First-principles data

Compound; Space group; Case; Theory; Remark; Result
Zn2NiAs2Br2; P-3m1; -; r2SCAN+rVV10; the magnetic order is undecided; "largest atomic moment 0.20 μB; magnetisation 0.00 T; size of the spin polarisation at Fermi level 0.00 %; lead of parallel spins over the best other order -1.3 meV per magnetic atom"
SnS3; P21/m; -; r2SCAN+rVV10; -; volume 31.3 Å³/atom
GaIn2Hf3; I4mm; -; r2SCAN; -; calculated band gap 0.00 eV
cubic perovskite OsBaO3; -; no spin; r2SCAN; -; volume 12.9 Å³/atom
W5Si2; P4/nmm; -; r2SCAN; -; "density 15.60 g/cm³; energy above competing phases 5 meV/atom; states at Fermi level 0.31 per eV per atom"
Rh2FeHf; Fm-3m; -; r2SCAN; the magnetic order is undecided; "largest atomic moment 3.39 μB; magnetisation 0.76 T; size of the spin polarisation at Fermi level 71 %; lead of parallel spins over the best other order 2 meV per magnetic atom"
LaB3O6; Pca21; no spin; r2SCAN; -; "shear modulus 110 GPa; Young's modulus 268 GPa"
Pt5NiSr3; Imma; -; r2SCAN; -; energy of formation -0.82 eV/atom
Ga6Se; P-1; no spin; r2SCAN; -; volume 20.4 Å³/atom
RuTiSrKO6; F-43m; -; r2SCAN; -; "density 5.20 g/cm³; cohesive energy 5.50 eV/atom"
AlCd2AsS2; Pmn21; -; r2SCAN+rVV10; -; volume 24.0 Å³/atom
(112)-oriented MoNaKO2F4 surface; P4/nmm; -; r2SCAN+rVV10; -; surface energy 0.24 J/m2